PBE predicts that Ti2CN (10-10) (P-3m1, no. 164) (10.4 Å film) has a mean distance to the nearest neighbour of 2.098 Å, a distance between the film's outermost nuclei of 8.956 Å and a shortest distance between two atoms of 2.050 Å. PBEsol predicts that the (11-20) face of cadmium mercury selenide (CdHgSe2) (P3m1, no. 156) (4.3 Å film) has an ionization energy of 5.7 eV. r2SCAN+D3(BJ) predicts that a 2D sheet of In2TeSe (R3m, no. 160) (2 layers) (remark: doubtful) has an ionization energy of 5.3 eV. PBE gives Ta2AsP (010) (Imm2, no. 44) (3.4 Å film) a surface energy of 1.7 J/m2. PBE predicts that the (11-20) face of magnesium indium nitride (MgIn2N2) (R-3m, no. 166) (6.7 Å film) has a work function of 4.1 eV. MACE-MPA-0 (machine-learned potential) gives indium-site tin (site 1 of 2) in indium gallium phosphide (InGaP2) (R3m, no. 160) (1 in 8) a substitution energy of 0.7 eV. PBEsol predicts that Zn substituting for Al (site 2 of 2) in InAlN2 (P3m1) (1 in 8) (remark: doubtful) has a net spin moment of the cell of 0.367 μB and a largest spin moment on one atom of 0.062 μB. MACE-MPA-0 (machine-learned potential) gives scandium orthoaluminate (Cm, no. 8) an elastic Debye temperature of 673.1 K. LDA gives neutral gold on the copper site in CuAuSn intermetallic (I4/mmm, no. 139) (30-atom cell) a density of states within about 0.4 eV of the Fermi level of 0.293 states/eV per atom. revPBE predicts that germanium-site bismuth (next to 2 Ge, 2 Ni and 4 Pd) in PdNiGeSi (Pm, no. 6) (1 in 8) (remark: doubtful: it includes the strain energy of another functional's geometry) has a substitution energy of 1.3 eV. r2SCAN+D3(BJ) predicts that a neutral gold monovacancy (next to 12 Au) in AgAu7 intermetallic (Fm-3m, no. 225) (32-atom cell) (remark: doubtful) has a density of states within about 0.4 eV of the Fermi level of 0.263 states/eV per atom. PBE predicts that rutile vanadium(IV) oxide (001) (5.7 Å film) has a work function of 4.9 eV. In the lab, VO2 (P21/c) shows a work function of 4.81 eV.